Computed values

Task: estimate the PBEsol result for triclinic ZnCd2SnSe4 [P1].
Answer: directionally averaged hole effective mass (harmonic mean) 0.673 m₀

Task: estimate the optB88-vdW result for tetragonal AuCuSr4Sb2 [P4/mmm] (remark: doubtful: the gap is so narrow that the bands may be inverted).
Answer: directionally averaged hole effective mass (harmonic mean) 0.100 m₀

Task: estimate the r2SCAN result for MgSnBr6 [P312].
Answer: directionally averaged hole effective mass (harmonic mean) 0.710 m₀, polycrystalline shear modulus in the Voigt-Reuss-Hill approximation 16.53 GPa, VRH Young's modulus 42.17 GPa, elastic stiffness c11 52.23 GPa and elastic stiffness c12 20.54 GPa

Q: What does PBEsol give for triclinic SrBaH2Br4 [P1] (P1 ordering, 67% unlike pairs)?
A: The directionally averaged hole effective mass (harmonic mean) is 3.381 m₀ and the energy relative to the ordered Pm structure is 1.451 meV atom⁻¹.